Simulation summary

We ran r2SCAN on the (01-15) surface of CoNi intermetallic [R-3m, rhombohedral] and found that its surface energy per unit area is 2.5 J/m^2. When the (013) surface of titanium molybdenum boride Ti3Mo3B4 [Amm2, orthorhombic] is calculated with r2SCAN, the surface energy per unit area is 3.3 J/m^2. When the (150) surface of TiNbOs intermetallic [Cmcm, orthorhombic] is calculated with r2SCAN, the surface energy per unit area is 2.9 J/m^2. We ran r2SCAN+rVV10 on the (112) surface of niobium nickel arsenide NbNiAs [Pnma, orthorhombic] (non-spin-polarized) and found that its surface energy per unit area is 1.8 J/m^2. When the (11-21) surface of Cd5Se4S [P3m1] is calculated with r2SCAN+rVV10, the surface energy per unit area is 0.5 J/m^2. When the LaOS (100) surface [Cmce, orthorhombic] is calculated with r2SCAN+rVV10 (remark: may be polar), the surface energy per unit area is 1.9 J/m^2. When the (010) surface of La3Pt2Zn3 intermetallic [Cmcm, orthorhombic] is calculated with r2SCAN, the surface energy per unit area is 0.8 J/m^2. We ran r2SCAN on the (107) surface of Sc5Cu2 [I4/mmm] and found that its surface energy per unit area is 1.3 J/m^2. When the MnAsSe3 (010) surface [C2/m, monoclinic] is calculated with r2SCAN+rVV10, the surface energy per unit area is 0.2 J/m^2. When the (110) surface of LaPd2Cu [Pnma] is calculated with r2SCAN, the surface energy per unit area is 1.2 J/m^2. When the (0001) surface of Hf6C [P-31m] is calculated with r2SCAN, the surface energy per unit area is 2.1 J/m^2. We ran r2SCAN on the (100) surface of Ca3Ga2P4 [C2/c] and found that its surface energy per unit area is 0.7 J/m^2. When the Zr6C5O (131) surface [C2/m, monoclinic] is calculated with r2SCAN, the surface energy per unit area is 1.6 J/m^2. We ran r2SCAN on the (30-31) surface of ThRu3B2 [P6/mmm] and found that its surface energy per unit area is 2.2 J/m^2. When the (118) surface of calcium platinum aluminum arsenide Ca2Pt7AlAs3 [I-4m2, tetragonal] is calculated with r2SCAN, the surface energy per unit area is 1.1 J/m^2. We ran r2SCAN on the ordered Sn0.125Ge0.875 (100) surface [P-43m, cubic] and found that its surface energy per unit area is 1.0 J/m^2. When the (001) surface of YBi2O4Cl [P4/mmm] is calculated with r2SCAN (remark: may be polar), the surface energy per unit area is 1.1 J/m^2. We ran r2SCAN on the (110) surface of calcium silver oxide Ca3AgO4 [Pm-3m, cubic] and found that its surface energy per unit area is 1.0 J/m^2. We ran r2SCAN+rVV10 on the (001) surface of lanthanum tin telluride La2SnTe [I4_1/amd, tetragonal] and found that its surface energy per unit area is 0.7 J/m^2. When the L12 ZrAl3 (111) surface [Pm-3m, cubic] is calculated with r2SCAN, the surface energy per unit area is 1.1 J/m^2. We ran r2SCAN on the (010) surface of yttrium aluminum silicide Y2Al3Si [Pmm2, orthorhombic] and found that its surface energy per unit area is 1.2 J/m^2. When the (01-15) surface of Li2AgGa2 intermetallic [R-3m, rhombohedral] is calculated with r2SCAN, the surface energy per unit area is 0.7 J/m^2. We ran r2SCAN on the (10-1) surface of iron gold selenide Fe8AuSe15 [P1, triclinic] and found that its surface energy per unit area is 0.4 J/m^2. We ran r2SCAN+rVV10 on the PbIBr (103) surface [Pnma, orthorhombic] and found that its surface energy per unit area is 0.3 J/m^2. When the (210) surface of calcium platinum germanide CaPtGe [Pnma, orthorhombic] is calculated with r2SCAN, the surface energy per unit area is 1.0 J/m^2. We ran r2SCAN+rVV10 on the Cu2HgGeTe3Se (021) surface [Cm, monoclinic] and found that its surface energy per unit area is 0.5 J/m^2. When the (023) surface of Ti2Ta4Nb5 intermetallic [P-1, triclinic] is calculated with r2SCAN, the surface energy per unit area is 2.3 J/m^2. When the (112) surface of lanthanum tin silicide La4Sn5Si2 [Pmm2, orthorhombic] is calculated with r2SCAN, the surface energy per unit area is 0.7 J/m^2. When the (13-1) surface of Cu2GeTe2Se [Cc] is calculated with r2SCAN, the surface energy per unit area is 0.3 J/m^2. We ran r2SCAN+rVV10 on the defect chalcopyrite CdAl2Te4 (102) surface and found that its surface energy per unit area is 0.6 J/m^2. When the (0001) surface of Mg2InSbO6 [R3] is calculated with r2SCAN, the surface energy per unit area is 1.4 J/m^2. We ran r2SCAN+rVV10 on the (010) surface of rubidium gallium antimonide Rb3GaSb2 [Ibam, orthorhombic] and found that its surface energy per unit area is 0.2 J/m^2.